formula  space group  functional  Debye temperature derived from elastic moduli [K]
orthorhombic MgGa₂SnN₄  Pmm2  HISS  573.0
monoclinic SrN₃I  P2₁/m  PBEsol  252.1
tetragonal Sr₄SbBiO  I4mm  HSE06  237.6
LaSnP2  P4/mmm  PBEsol  269.1
cubic MgAuIn  F4̄3m  SOGGA  193.7
tetragonal ZrNb₂Mo  P4/mmm  HSE06  324.9
Rb2AgBr3Cl  Amm2  PBEsol  129.4
monoclinic ordered Na₀.₅Li₀.₅CaSb₀.₅P₀.₅  Pm  HSEsol  238.2
tetragonal Sc₂RhPt  P4/mmm  PBEsol  266.0
rhombohedral ordered Ge₂.₅Si₁.₅C  R3m  r2SCAN  487.1
tetragonal Cs₂ZnSiTe₄  I4̄2m  PBEsol  136.0
tetragonal Sr₃ZnN₂O  P4/mmm  LDA  397.4
monoclinic Cu₂HgSnSe₂Te₂  C2  PBEsol  193.4
SrCN2  C2/m  r2SCAN  266.5
orthorhombic SrMgPt₂Ga₄  Amm2  PBEsol  256.0
Nb4Cu  C2/m  PBEsol  308.9
tetragonal CaGaAlTe₄  P4/nbm  PBEsol  195.3
K4AuI2Cl  P2/m  PBEsol  136.5
orthorhombic ordered In₀.₂Al₀.₈P₀.₆As₀.₄  Imm2  SevenNet-l3i5 (machine-learned potential)  376.6
tetragonal AgCuAl₂Se₄  I4̄2m  PBEsol  251.1
tetragonal MgYPt₂  P4/mmm  HSE06  253.0
rhombohedral LiIn₂BiI₆  R3  HISS  93.36
orthorhombic CaMgNb₂B₈  Immm  PBEsol  950.1
trigonal Cs₂RbI₃  P3̄m1  PBEsol  98.19